DFT results

DFT-LDA predicts that the (010) surface plane of magnesium cadmium sulfide (MgCdS2) (Pmc21, No. 26) (slab thickness = 21.1 Å) has an EA of 4.54 eV.
r2SCAN+SOC gives the La-Ni-In compound La2NiIn10 (I4/mmm, No. 139) (remark: doubtful) a near-Fermi-level density of states (DOS, window half-width ≈ 0.4 eV) of 0.414 states/eV per atom.
DD-PBE0 predicts that magnesium cadmium zinc oxide (Mg2CdZn4O7) (R3m, No. 160) has a calculated largest energy gap near the Fermi level of 2.698 eV and a calculated occupied-unoccupied gap of 2.698 eV.
WC gives a neutral Y-on-Pt antisite defect (Y_Pt) in La-Y-Pt compound La2YPt2 (P4/mbm, No. 127) (periodic cell with 30 atoms) a near-Fermi-level density of states (DOS, window half-width ≈ 0.4 eV) of 1.042 states/eV per atom.
DFT-LDA gives a neutral Mg vacancy (site 1 of 2) in Mg2Zn2Se3Te (Cm) (32-atom cell, from the pure elements) (remark: doubtful: it includes the strain energy of another functional's geometry) a formation energy E_f of 4.45 eV.
DFT (PBEsol) gives RuRhPtAl3 (Amm2) a volume per atom of 13.4 Å³/atom.
HSE06 hybrid DFT predicts that the (11-20) surface of CsCoF3 (P63/mmc) (9.3 Å film) has a largest on-site spin moment of 2.727 μ_B.
HSE06 hybrid DFT predicts that the (010) surface plane of Sr-Pd-Ni-Ga compound SrPdNiGa5 (Imm2, No. 44) (slab thickness = 17.8 Å) has an electron work function of 3.88 eV.
EAM (force field) predicts that Co4Ni3Pt3 (Cmmm) has a modulus of rigidity (Hill average) of 57.25 GPa, a Young's modulus (Voigt–Reuss–Hill average) of 156.8 GPa, a highest zone-center phonon frequency of the computed cell of 276.0 cm^-1, an energy of mixing ΔE_mix (reference states: Co2Pt3 and Co2Ni3, both in space group I4/mmm) of -66.78 meV/atom, a polycrystalline Poisson's ratio ν (Hill average) of 0.369 and a longitudinal wave speed c_L in a polycrystal of 4.454 km s⁻¹.
r2SCAN+D3(BJ) predicts that a sheet of HfZrVS6 (P312) (1 layer) has a formation enthalpy of -1.47 eV/atom.
BEEF-vdW gives neutral interstitial Ar (Ar_i) in magnesium nickel iridium oxide (MgNi2IrO6) (R3, No. 146) (40-atom supercell, referenced to the pure elements) (remark: doubtful: it includes the strain energy of another functional's geometry) a formation energy E_f of 7.75 eV.
HSE06 hybrid DFT predicts that thallium chromium lead oxide (Tl2Cr2PbO8) (R-3m, No. 166) has a calculated largest energy gap near the Fermi level of 3.094 eV and a calculated occupied-unoccupied gap of 3.094 eV.